* Sc2Zr3Ge4 in Pnma, (1 0 1) slab: r²SCAN work function 4.1 eV
* Zr3BiN in Cmcm, (1 3 1) slab: r²SCAN work function 3.7 eV
* L10 titanium monoaluminide, (1 0 1) slab: r²SCAN+rVV10 work function 4.4 eV
* Ca2GaSnN in P2_1/m, (1 0 0) slab: r²SCAN work function 1.8 eV
* ZrTi2 in P6/mmm, (11-22) slab: r²SCAN+rVV10 work function 3.9 eV
* MgPd6Sn in P4/mmm, (2 0 1) slab: r²SCAN work function 4.7 eV
* AuIn3 in P4_2/n, (1 0 0) slab: r²SCAN work function 4.1 eV
* Ca2AgGa7 in P-4m2, (111) surface: r²SCAN work function 4.0 eV